DFT (PBEsol) predicts that Cu2O4W (Fd-3m) has a mass per unit volume of 7.88 g/cm3 and a formation energy with respect to competing phases of 228 meV atom⁻¹. r²SCAN+rVV10 gives YSi3O (P-3m1) a mass per unit volume of 3.45 g/cm3 and an atomization energy per atom of 5.73 eV/atom. r2SCAN meta-GGA gives Al2BaMgO12Sc2Si2 (C2) a mass per unit volume of 3.66 g/cm3 and an atomization energy per atom of 6.50 eV/atom. r2SCAN meta-GGA gives Al2O5Sn (P2/m) a mass per unit volume of 4.54 g/cm3, a formation energy with respect to competing phases of 196 meV atom⁻¹ and an atomization energy per atom of 5.64 eV/atom. r2SCAN meta-GGA gives Hf2ZrB2C2 (R-3m) a mass per unit volume of 10.13 g/cm3, a formation energy with respect to competing phases of 61 meV atom⁻¹, an atomization energy per atom of 7.59 eV/atom and a N(E_F) of 0.14 per eV per atom. r²SCAN+U gives NiO6Pd3 (R3) a mass per unit volume of 7.23 g/cm3 and a formation energy with respect to competing phases of 98 meV atom⁻¹. r2SCAN meta-GGA gives La6Ni6P16S (I-43m) a mass per unit volume of 5.40 g/cm3, a formation energy with respect to competing phases of 0 meV atom⁻¹, an atomization energy per atom of 4.84 eV/atom and a N(E_F) of 0.14 per eV per atom. r2SCAN meta-GGA predicts that HfLu3Pt4Sn4 (I-42m) has a mass per unit volume of 11.95 g/cm3, a formation energy with respect to competing phases of 13 meV atom⁻¹, an atomization energy per atom of 5.70 eV/atom and a N(E_F) of 0.60 per eV per atom. r²SCAN+rVV10 predicts that ordered LiIn0.5Ga0.5Te2 (I-4) has a mass per unit volume of 4.74 g/cm3, a formation energy with respect to competing phases of 1 meV atom⁻¹ and an atomization energy per atom of 3.10 eV/atom. optB86b-vdW predicts that AuBiBrK (P-3m1) has a mass per unit volume of 5.23 g/cm3, a formation energy with respect to competing phases of 374 meV atom⁻¹ and a N(E_F) of 0.01 per eV per atom. r2SCAN meta-GGA gives Nb8InSb (R-3m) a mass per unit volume of 8.69 g/cm3, a formation energy with respect to competing phases of 127 meV atom⁻¹, an atomization energy per atom of 5.69 eV/atom and a N(E_F) of 1.00 per eV per atom. r2SCAN meta-GGA predicts that TiP-type HfAs (P63/mmc) has a mass per unit volume of 10.68 g/cm3, a formation energy with respect to competing phases of -194 meV atom⁻¹, an atomization energy per atom of 5.81 eV/atom and a N(E_F) of 0.29 per eV per atom. r²SCAN+U gives CuO (P-1) a mass per unit volume of 6.57 g/cm3. In experiments on CuO (tenorite, C2/c), the density is 6.509 g/cm³ (X-ray). DFT (PBEsol) gives H3IrLi2 (Immm) a mass per unit volume of 7.43 g/cm3, a formation energy with respect to competing phases of 69 meV atom⁻¹ and a N(E_F) of 0.13 per eV per atom. r2SCAN meta-GGA gives O4SbSc (Cmmm) a mass per unit volume of 5.38 g/cm3 and an atomization energy per atom of 5.54 eV/atom. r²SCAN+rVV10 predicts that hexagonal GeSb2Te4 has a mass per unit volume of 6.31 g/cm3, a formation energy with respect to competing phases of 8 meV atom⁻¹ and an atomization energy per atom of 2.89 eV/atom. In the lab, it shows a density of 6.467 g/cm³ (stable, layered, calculated from lattice parameters).